Calculated properties

Na2SeO4 (space group Fddd, orthorhombic), neutral Se-site vacancy (VSe), 28-atom cell | PBE | net spin magnetic moment per cell: 6 μB
NaCl-type SnP | PET-OMAD-S (machine-learned potential) | volume per atom: 21 A^3/atom
K2PtC2 (space group P-3m1, trigonal) | mBJ | calculated maximum gap around the Fermi energy: 1.569 eV | calculated HOMO-LUMO energy gap ΔEHL: 1.569 eV
NaCl, (001) film, about 14 Å thick, with Li for the outermost Na | PBEsol | IP: 7.2 eV
ordered In0.5Ga0.5Se0.5Te0.5 (space group P3m1, trigonal), two-dimensional crystal, 1 layer | HSE06 | calculated Eg (direct): 2.549 eV
GaAl2B2N5 (space group Cm, monoclinic) | SevenNet-l3i5 (machine-learned potential) | polycrystalline shear modulus in the Voigt-Reuss-Hill approximation: 142.3 GPa | modulus of elasticity (Hill average): 353.4 GPa
Bi, (0001) film, about 8 Å thick | PBE (remark: doubtful) | vacuum work function: 4.1 eV
ZrPtSi2(100) surface (space group Pmn21, orthorhombic), 6.1 Å film | BLYP (remark: doubtful: it includes the strain energy of another functional's geometry) | surface energy σ: 0.6 J m-2
PdTa2N3Br3 (space group Cm, monoclinic), two-dimensional crystal, 1 layer | PBE0@PBE | calculated Eg (direct): 2.646 eV
Pb2Si4C5Ge (space group Pm, monoclinic) | PBE | DOS within ~0.4 eV of EF: 0.146 states/eV per atom
CoPtCu5(010) surface (space group Cm, monoclinic), 3.9 Å film | PBEsol | vacuum work function: 4.7 eV
Pt3NiSi4 (space group Pm, monoclinic) | PBE | bulk modulus: 173 GPa
TiNbC2 (space group R-3m), (11-20) surface, 9.3 Å film | PET-OMAD-S (machine-learned potential) | surface energy σ: 3.7 J m-2
ordered Mg0.4Zn0.6O (space group R3m, rhombohedral), neutral Zn-site vacancy (VZn) (site 2 of 3), 30-atom cell | PW91 | net spin magnetic moment per cell: 1.998 μB | maximum local spin moment: 0.418 μB
In2AlPSb2 (space group P3m1), (11-20) surface, 8.7 Å film | PBEsol | calculated band-gap energy: 0.8 eV
MoO3, P at the O position (PO) (site 1 of 3) in a sheet, 4.17% P | PBEsol | thickness t measured between outermost atomic centres: 6.707 angstrom | average distance from the impurity site to its closest neighbour: 2.216 angstrom | relative change in area per atom: 0.375 %